| crystal | symmetry | case | theory | remark | result |
|---|---|---|---|---|---|
| rubidium tellurate | I4/mmm, tetragonal | N-on-O substitution (N_O) (next to 2 Te), 1/20 substitution | r2SCAN+rVV10 | - | net spin moment of the cell 1 μB; largest spin moment on one atom 0.706 μB |
| Ba₂CoN₂ | I4/mmm, tetragonal | - | PBEsol | - | volume 20 Å³/atom |
| W₄Os₈Ga₃Sn | I4/mmm, tetragonal | - | PET-OMAD-S (machine-learned potential) | doubtful: the cell and its end members may not have kept one structure | energy of mixing from WOs2Ga and WOs2Sn in the P4/mmm structure 14.97 meV/atom |
| PtOF₂ | Pca2₁, orthorhombic | - | r2SCAN+D3(BJ) | - | mean electron effective mass 2.01 m_e |
| Sb₂H₈IBr | P4mm, tetragonal | - | vdW-DF3-opt1 | - | volume 16 Å³/atom |
| Zn2SeTe | Pmm2 | Sb substituting for Se (site 2 of 2), 1 in 6 | r2SCAN | doubtful | substitution energy 2.3 eV |
| Ti₄Al₃ | P6₃/m, hexagonal | (0001) surface plane, 6.7 Å thick film | SG4 | doubtful: it includes the strain energy of another functional's geometry | surface energy 2.0 J/m2 |
| aragonite calcium carbonate | Pnma, orthorhombic | (001) surface plane, 7.9 Å thick film | HSE06 | - | mean distance to the nearest neighbour 1.492 Å; distance between the film's outermost nuclei 6.811 Å; shortest distance between two atoms 1.258 Å |
| Pt₂AgB | P2₁/m, monoclinic | (100) surface plane, 11.2 Å thick film | r2SCAN+SOC | - | density of states within about 0.2 eV of the Fermi level 0.323 states/eV per atom |
| Zr₄Sn₂CN | P3̄m1, trigonal | - | PET-OMAD-S (machine-learned potential) | - | elastic constant C44 83.66 GPa; Poisson's ratio (Hill average) 0.268; longitudinal speed of sound in a polycrystal 5.444 km/s; transverse speed of sound in a polycrystal 3.063 km/s; elastic Debye temperature 393.2 K |
| MnFeSn₄ | I422, tetragonal | (100) surface plane, 6.5 Å thick film | HISS | - | density of states within about 0.2 eV of the Fermi level 0.472 states/eV per atom; spin polarisation near the Fermi level 15.70 %; largest spin moment on one atom 4.129 μB |
| CaOBr | C2/m, monoclinic | - | r2SCAN | doubtful | mean electron effective mass 1.31 m_e |